{"formula": "rock-salt ZnO", "sg": "Fm-3m", "observed": "density 6.91 g/cm³ (rock salt), a = 4.28 Å (NaCl type)", "xc": "PBE+D3(BJ)", "theoretical density [g/cm3]": 6.845, "lattice parameter along the a axis [Å]": 4.290}
{"formula": "TaNb4N5", "sg": "P-6m2", "case": "+2% uniaxial strain along [11-20]", "xc": "DFT (r2SCAN)", "volume [Å3/atom]": 11.0}
{"formula": "Fe2Co3Ni3", "sg": "P4mm", "xc": "EAM (force field)", "volume [Å3/atom]": 11.2}
{"formula": "AgCuAl4", "sg": "P4/mmm", "xc": "PET-OMAD-S (machine-learned potential)", "remark": "without LO-TO splitting", "maximum zone-center phonon frequency (no LO-TO splitting) [cm⁻¹]": 330}
{"formula": "Li5AsO", "sg": "F-43m", "xc": "PBE+D3", "conduction-band effective mass [m_0]": 0.09}
{"formula": "cubic perovskite BaNbO3", "case": "under uniaxial strain of +1.5% in the [110] direction", "xc": "DFT (PBE)", "theoretical density [g/cm3]": 6.559, "average nearest-neighbor distance [Å]": 2.230, "shortest O–X distance (X in the first shell) [Å]": 2.054, "longest center-to-vertex distance in the O coordination polyhedron [Å]": 2.070, "⟨ε⊥⟩ [%]": -0.421}
{"formula": "LiZn", "sg": "P4/mmm", "xc": "DFT-LDA", "average DOS within approximately ±0.2 eV of the Fermi level [states/eV per atom]": 0.289, "mean Fermi velocity ⟨vF⟩ [10⁵ m/s]": 10.87}
{"formula": "HfTi3O8", "sg": "Cm", "case": "under 20 GPa pressure", "xc": "RPBE", "calculated smallest valence-to-conduction band gap at the same k-point [eV]": 2.987}